crystal & symmetry & system & theory & result \\
\hline
SrZnGa & #44 & neutral V_Sr defect (16-fold site), 24-atom supercell, referenced to the pure elements & MACE-MPA-0 (machine-learned potential) & defect formation enthalpy ΔHf 2.04 eV \\
Hf3Se(110) slab & #63 & 10.1 Å thick film & HISS & density of states within about 0.2 eV of the Fermi energy 0.613 states/eV per atom \\
Pd4AuCu & P4/mmm & (110) surface, 11.7 Å film & r²SCAN & E_vac − EF 5.14 eV \\
PbZrO3 & P21/c & P substituting for O (next to 3 Zr), 1 in 24 & r²SCAN+rVV10 & cell spin magnetic moment 1 μ_B; maximum local spin moment 0.391 μ_B \\